Computed values

[r²SCAN+rVV10//rev-vdW-DF2] reaction Rh(cod)(Cp)* → Rh(cyclo[CCHCHCHCH])(cod)* + H* on Rh(211) precovered with 11.2 H per nm², 1.78 nm² cell, cod: 1,5-cyclooctadiene (remark: the same calculation in rev-vdW-DF2 missed its lab check on clean surfaces' barriers; the slab's lower magnetic state isn't used): energy of the transition state relative to the gas-phase reactant = -1.94 eV, energy of the transition state less that on the clean surface, both relative to the gas = 1.44 eV
[rev-vdW-DF2] Cp2MoH2_ads → CpMoH2_ads + Cp_ads on Mo(321) precovered with 10.8 nm⁻² of O, surface cell area 1.67 nm² (remark: this method missed its lab check on clean surfaces' barriers; the saddle has no imaginary mode on a rigid slab): energy of the transition state relative to the gas-phase reactant = -2.07 eV, energy of the transition state less that on the clean surface, both relative to the gas = 2.47 eV
[r²SCAN+rVV10//rev-vdW-DF2] the reaction SiHCl3* → SiHCl2* + Cl* on Si-terminated C54-TiSi2(111) precovered with 17.6 Ti per nm², 1.36 nm² cell (remark: the same calculation in rev-vdW-DF2 missed its lab check on clean surfaces' barriers; the program warned about an electronic state; the path may rise further; only an estimate, as no saddle converged; a reactant or product has no intact minimum; further bonds break past the saddle): energy of the transition state relative to the gas-phase reactant = -0.43 eV
[RPBE//rev-vdW-DF2] the reaction CH3CH(CH3)OH* → CH3CH(CH2)OH* + H* on Ir(111) precovered with 7.8 CO per nm², 1.03 nm² cell (remark: the layer rearranges into a higher form than its reference, and a lower one may exist): energy of the transition state relative to the gas-phase reactant = 2.37 eV, energy of the transition state less that on the clean surface, both relative to the gas = 1.43 eV
[rev-vdW-DF2] CH3CH2I(a) → C2H5(a) + I(a) on Ru(0001) precovered with 0.6 p-cymene/nm², 1.59 nm² cell, cymene: p-cymene (remark: this method missed its lab check on clean surfaces' barriers; any barrier to entering the layer is left out): energy of the transition state relative to the gas-phase reactant = -0.92 eV
[optB88-vdW//rev-vdW-DF2] the reaction Si2H6* → SiH3SiH2* + H* on Si-terminated NbSi2(10-12) precovered with 3.9 N(CH3)2 per nm², 1.53 nm² cell (remark: the same calculation in rev-vdW-DF2 missed its lab check on clean surfaces' barriers; the layer rearranges into a higher form than its reference, and a lower one may exist): energy of the transition state relative to the gas-phase reactant = -0.20 eV, energy of the transition state less that on the clean surface, both relative to the gas = 0.60 eV
[rev-vdW-DF2] reaction CoCp(CO)2* → CoCp(CO)* + CO* on Si-terminated CoSi2(111) precovered with 6.1 Co per nm², surface cell area 1.49 nm² (remark: this method missed its lab check on clean surfaces' barriers): energy of the transition state relative to the gas-phase reactant = -2.94 eV, energy of the transition state less that on the clean surface, both relative to the gas = -2.46 eV
[r²SCAN+rVV10//rev-vdW-DF2] reaction AlCpI2* → AlCpI* + I* on Al/Rh-terminated RhAl(110) (remark: the same calculation in rev-vdW-DF2 missed its lab check): energy of the transition state relative to the gas-phase reactant = -3.28 eV
[r²SCAN+rVV10//rev-vdW-DF2] SiH3CH3(ad) → SiH2CH3(ad) + H(ad) on Co/Si-terminated CoSi(100) precovered with CH3 at 6.8 × 10¹⁴ cm⁻², surface cell area 1.17 nm² (remark: the same calculation in rev-vdW-DF2 missed its lab check on clean surfaces' barriers; the layer rearranges into a higher form than its reference, and a lower one may exist; any barrier to entering the layer is left out; the slab's lower magnetic state isn't used): energy of the transition state relative to the gas-phase reactant = -0.33 eV
[rev-vdW-DF2] Al(C2H5)3* → Al(C2H5)2* + C2H5* on Cl-precovered, Al-terminated RuAl(100) (5.6 Cl/nm²), surface cell area 1.07 nm² (remark: this method missed its lab check on clean surfaces' barriers; the search may have missed a lower arrangement of the layer; any barrier to entering the layer is left out): energy of the transition state relative to the gas-phase reactant = -1.46 eV
[RPBE//rev-vdW-DF2] the reaction Sc(MeCp)3* → Sc(MeCp)2* + (MeCp)* on Al/Sc-terminated Al3Sc(111) precovered with 2.5 CH3CH(CH2)CH3 per nm², 2.03 nm² cell (remark: the barrier may be too high, as the path starts above the reactants' lowest state; any barrier to entering the layer is left out; only an estimate, as no saddle converged): energy of the transition state relative to the gas-phase reactant = 2.83 eV